crystal & space group & system & theory & result \\
\hline
Al3 As1 N2 & #119 & -0.75% biaxial strain in the (001) plane & DFT-PBEsol & mean density of states in a window of roughly ±0.2 eV centred on E$_F$ 0.145 states/eV per atom; strain energy E$_s$ 0.161 meV/atom; mean in-plane normal stress in the tension-positive convention -0.235 GPa \\
Co3 Sn2 Ti2 & #160 & - & DFT-PBEsol & mean density of states in a window of roughly ±0.2 eV centred on E$_F$ 0.623 states/eV per atom; DOS spin polarization near E$_F$ 91.72 %; maximum local spin moment 0.641 μB \\
Al4 Ir2 Mn1 & #166 & - & PBEsol+SOC & mean density of states in a window of roughly ±0.2 eV centred on E$_F$ 0.346 states/eV per atom; maximum local spin moment 2.984 μB; magnitude of the largest atomic orbital magnetic moment 0.051 μB \\
Ca2 Co2 N1 Si1 & #71 & -1.5% biaxial strain in the (010) plane, other dimensions held & DFT (r2SCAN) & mean density of states in a window of roughly ±0.2 eV centred on E$_F$ 0.476 states/eV per atom; strain energy E$_s$ 5.283 meV/atom; mean in-plane normal stress in the tension-positive convention -3.411 GPa \\
C5 Si2 Ti2 V1 & #156 & on the lattice of NbTi2Si2C5 & revTPSS & mean density of states in a window of roughly ±0.2 eV centred on E$_F$ 0.469 states/eV per atom; DOS spin polarization near E$_F$ 32.18 %; maximum local spin moment 0.475 μB \\
Ge4 Ir1 Rh1 & #123 & - & rMGGAC & mean density of states in a window of roughly ±0.2 eV centred on E$_F$ 0.359 states/eV per atom \\
N2 Se1 Ti2 & #164 & - & hybrid DFT (HSE06) & mean density of states in a window of roughly ±0.2 eV centred on E$_F$ 0.053 states/eV per atom; Voigt–Reuss–Hill shear modulus 85.15 GPa; Young's modulus (Voigt–Reuss–Hill average) 219.4 GPa; elastic stiffness constant C$_{11}$ 284.3 GPa; elastic stiffness constant C$_{12}$ 137.7 GPa; elastic stiffness constant C$_{13}$ 106.9 GPa \\
hexagonal vanadium disilicide & - & +1% biaxial strain in the (11-20) plane, other dimensions held & MS-B86bl & mean density of states in a window of roughly ±0.2 eV centred on E$_F$ 0.573 states/eV per atom; strain energy E$_s$ 4.016 meV/atom; mean in-plane normal stress in the tension-positive convention 4.808 GPa \\